{"formula": "triclinic Ni₃Si₄", "sg": "#2", "case": "neutral Ni vacancy (8-fold site), 35-atom cell, Ni-rich growth conditions", "xc": "DFT (r2SCAN)", "formation energy [eV]": 2.38}
{"formula": "Mg2Rh4SnGe", "sg": "P4/mmm", "case": "neutral O interstitial, 32-atom cell, from the pure elements", "xc": "hybrid DFT (HSE06)", "remark": "doubtful: it includes the strain energy of another functional's geometry", "formation energy [eV]": 0.08}
{"formula": "BaScAuS3", "sg": "Cmcm", "case": "neutral S interstitial, 36-atom cell, from the pure elements", "xc": "mBEEF", "remark": "doubtful: it includes the strain energy of another functional's geometry", "formation energy [eV]": 2.08}
{"formula": "rhombohedral BaPd₂Bi₃", "sg": "#166", "case": "neutral Bi self-interstitial, pure-element reservoirs, 24-atom supercell", "xc": "DFT (r2SCAN)", "formation energy [eV]": 0.71}
{"formula": "tetragonal Zr₂Ti₂CrN₅", "sg": "#139", "case": "neutral N vacancy (next to 1 Cr, 1 Ti and 4 Zr), pure-element reservoirs, 50-atom supercell", "xc": "DFT-PBEsol", "formation energy [eV]": 2.93}
{"formula": "orthorhombic RuNiGaAl", "sg": "#47", "case": "neutral Ni antisite on the Al site, pure-element reservoirs, 32-atom supercell", "xc": "PET-OMat-S (machine-learned potential)", "formation energy [eV]": 1.51}
{"formula": "cubic CoNiZnGe", "sg": "#216", "case": "neutral Ge antisite on the Co site, pure-element reservoirs, 32-atom supercell", "xc": "DFT (r2SCAN)", "formation energy [eV]": 2.65}
{"formula": "orthorhombic Mg₂PdO₄", "sg": "#74", "case": "neutral Mg vacancy (4-fold site), pure-element reservoirs, 56-atom supercell", "xc": "r²SCAN+D3(BJ)", "formation energy [eV]": 8.81}
{"formula": "monoclinic Ta₂Nb₄Si₅", "sg": "#15", "case": "neutral Nb vacancy (16-fold site), pure-element reservoirs, 44-atom supercell", "xc": "r²SCAN+SOC", "remark": "doubtful: it includes the strain energy of another functional's geometry", "formation energy [eV]": 3.09}
{"formula": "hexagonal Zr₆GaBi₂", "sg": "#189", "case": "neutral Bi vacancy, pure-element reservoirs, 27-atom supercell", "xc": "PET-OMAD-S (machine-learned potential)", "formation energy [eV]": 3.30}
{"formula": "VPdNi6", "sg": "P4/mmm", "case": "neutral Ni-on-Pd antisite, 32-atom cell, from the pure elements", "xc": "DFT (r2SCAN)", "remark": "doubtful", "formation energy [eV]": -0.07}
{"formula": "rhombohedral Y₅Sc₃As₈", "sg": "#166", "case": "neutral Sc antisite on the Y site (site 2 of 3), pure-element reservoirs, 32-atom supercell", "xc": "DFT-PBEsol", "formation energy [eV]": 0.29}
{"formula": "orthorhombic CsUAgSe₃", "sg": "#63", "case": "neutral U vacancy, pure-element reservoirs, 36-atom supercell", "xc": "DFT (r2SCAN)", "remark": "doubtful: it includes the strain energy of another functional's geometry", "formation energy [eV]": 5.08}
{"formula": "Y4Ag3Ga", "sg": "R-3m", "case": "neutral Y vacancy (next to 7 Ag and 1 Ga), 32-atom cell, from the pure elements", "xc": "DFT-PBEsol", "formation energy [eV]": 2.15}
{"formula": "tetragonal YAsTe", "sg": "#129", "case": "neutral Y antisite on the Te site, pure-element reservoirs, 48-atom supercell", "xc": "DFT-PBEsol", "remark": "doubtful: the cells may differ in a second way, such as a distortion that only some of them made, so their differences needn't come from the stated change", "formation energy [eV]": 1.56}
{"formula": "monoclinic Y₅ScPt₆", "sg": "#12", "case": "neutral Y vacancy (next to 8 Pt, 2 Sc and 4 Y), pure-element reservoirs, 24-atom supercell", "xc": "DFT (r2SCAN)", "formation energy [eV]": 2.06}